Computed values

* orthorhombic ordered AlP₀.₂₅As₀.₅Sb₀.₂₅ (space group Pmm2), under uniaxial strain of +1.6% in the [100] direction: rSCAN atomic volume 24 Å3/atom
* Ba3Zr2SnO9 (space group P4/mmm): rigid-ion Morse (force field) atomic volume 15 Å3/atom
* rhombohedral Cr2 In1 O6 Sb1 (space group R3): PBE+U atomic volume 12 Å3/atom
* monoclinic ordered Ga₂.₅Al₀.₅N₂P (space group Cm), -1% isotropic strain within the (001) plane: MS2 atomic volume 13 Å3/atom
* rhombohedral Hf1 Li2 Mo1 O6 (space group R3): DFT-PBE atomic volume 11 Å3/atom
* monoclinic ordered Hf₀.₅Ti₀.₅Cl₄ (space group P2), under uniaxial strain of +1.5% in the [001] direction: optB88-vdW atomic volume 26 Å3/atom
* tetragonal ordered Ge₀.₅Si₂.₅N₄ (space group I4̄), +1.6% isotropic strain within the (001) plane: DFT-PBE atomic volume 10 Å3/atom
* monoclinic As3 Sb1 (space group Pm), at a pressure of 1 GPa: DFT (LDA) atomic volume 22 Å3/atom